Computed values

5-atom tin cluster supported on monolayer PtSe2 in the 1T phase, lowest-energy isomer identified, without surface reaction
functional: rev-vdW-DF2
remark: the same calculation in r2SCAN+rVV10 missed its lab check; the program warned about an electronic state
energy released per atom on forming the adsorbed cluster from free gas-phase atoms (positive if exothermic): 2.73 eV

a 5-atom Bi cluster on monolayer 1T-SnS2, lowest form found, unreacted with the surface
functional: rev-vdW-DF2
remark: the same calculation in r2SCAN+rVV10 missed its lab check
energy released per atom on forming the adsorbed cluster from free gas-phase atoms (positive if exothermic): 2.46 eV
fragmentation energy into adsorbed clusters of 3 and 2 atoms: 1.76 eV